Compound  System  Theory  Remark  Result
clean Au(111) single-crystal surface  ordered monolayer of the amine C10H6F17N (R-NH2 → RNH2*, R = 1H,1H,2H,2H-perfluorodecyl), 2.75 molecules per nm², 1 per cell  r²SCAN+rVV10 on rev-vdW-DF2 geometries  this kind of calculation missed its lab check; such changes were mostly too negative; without the herringbone reconstruction  work function difference (coated minus uncoated) -1.23 eV
bare Ta(110)  ordered monolayer of the carboxylic acid C12H24O2 (R-COOH → RCOO* + ½ H2, R = undecyl), 4.35 molecules per nm², 1 per cell  optB88-vdW on rev-vdW-DF2 geometries  this kind of calculation missed its lab check; such changes were mostly too negative; noisy by about 0.05 eV; a carboxylate has bent over, and binds through its carbon too  work function difference (coated minus uncoated) -1.46 eV
clean Rh(111) single-crystal surface  ordered monolayer of the carboxylic acid C7H6O2 (R-COOH → RCOO* + ½ H2, R = phenyl), 3.22 molecules per nm², 1 per cell  r²SCAN+rVV10 on rev-vdW-DF2 geometries  this kind of calculation missed its lab check; such changes were mostly too negative  work function difference (coated minus uncoated) -1.53 eV
clean Ag(111) single-crystal surface  ordered monolayer of the phosphonic acid C6H7O3P (R-PO(OH)2 → RPO3* + H2, R = phenyl), 3.47 molecules per nm², 1 per cell  r²SCAN+rVV10 on rev-vdW-DF2 geometries  this kind of calculation missed its lab check; such changes were mostly too negative  work function difference (coated minus uncoated) 0.13 eV
bare w-ZnO(10-10)  ordered monolayer of the phosphonic acid C6H7O3P (R-PO(OH)2 → RPO3H* + H*, R = phenyl, H* on a surface anion), 3.98 molecules per nm², 2 per cell  r²SCAN+rVV10 on rev-vdW-DF2 geometries  this kind of calculation missed its lab check; such changes were mostly too negative; protons moved, so the layer isn't quite the equation's product  work function shift relative to the uncoated surface, from the vacuum potential step in the absence of band bending -0.48 eV
unpassivated (110) face of rutile-structured TiO2  ordered monolayer of the alcohol C18H38O (R-OH → RO* + H*, R = octadecyl, H* on a surface anion), 2.61 molecules per nm², 1 per cell  r²SCAN+rVV10 on rev-vdW-DF2 geometries  this kind of calculation missed its lab check; sensitive to the slab's thickness; such changes were mostly too negative  work function shift relative to the uncoated surface, from the vacuum potential step in the absence of band bending -1.29 eV
unfunctionalized AlN(10-10)  ordered monolayer of the thiol C11H25NS (R-SH → RS* + H*, R = 11-aminoundecyl, H* on a surface anion), 2.59 molecules per nm², 2 per cell  optB88-vdW on rev-vdW-DF2 geometries  this kind of calculation missed its lab check; such changes were mostly too negative  work function shift relative to the uncoated surface, from the vacuum potential step in the absence of band bending -1.43 eV
clean Ni(111) single-crystal surface  ordered monolayer of the phosphonic acid C6H7O3P (R-PO(OH)2 → RPO3* + H2, R = phenyl), 3.21 molecules per nm², 1 per cell  BEEF-vdW on rev-vdW-DF2 geometries  this kind of calculation missed its lab check; such changes were mostly too negative  work function difference (coated minus uncoated) -1.05 eV
unpassivated (110) face of rutile-structured SnO2  ordered monolayer of the carboxylic acid C12H22O2 (R-COOH → RCOO* + H*, R = undec-10-enyl, H* on a surface anion), 3.11 molecules per nm², 2 per cell  r²SCAN+rVV10 on rev-vdW-DF2 geometries  this kind of calculation missed its lab check; sensitive to the slab's thickness; such changes were mostly too negative  work function shift relative to the uncoated surface, from the vacuum potential step in the absence of band bending -1.71 eV
hydroxylated monoclinic-phase HfO2 (-111) bearing 2.3/nm² terminal OH and 2.3/nm² bridging OH  ordered monolayer of the aminosilane C10H17NSi (O-H* + R-SiMe2(NMe2) → O-SiMe2R* + HNMe2, R = phenyl), 2.29 molecules per nm², 1 per cell  BEEF-vdW on rev-vdW-DF2 geometries  this kind of calculation missed its lab check; such changes were mostly too negative  work function shift relative to the uncoated surface, from the vacuum potential step in the absence of band bending -0.16 eV
clean Ir(111) single-crystal surface  ordered monolayer of the phosphonic acid C2H7O3P (R-PO(OH)2 → RPO3H* + ½ H2, R = ethyl), 4.49 molecules per nm², 2 per cell  BEEF-vdW on rev-vdW-DF2 geometries  this kind of calculation missed its lab check; such changes were mostly too negative  work function difference (coated minus uncoated) -2.25 eV
unfunctionalized TiN(100)  ordered monolayer of the thiol C12H23F3S (R-SH → RS* + ½ H2, R = 12,12,12-trifluorododecyl), 3.2 molecules per nm², 2 per cell  r²SCAN+rVV10 on rev-vdW-DF2 geometries  this kind of calculation missed its lab check; such changes were mostly too negative  work function difference (coated minus uncoated) 2.23 eV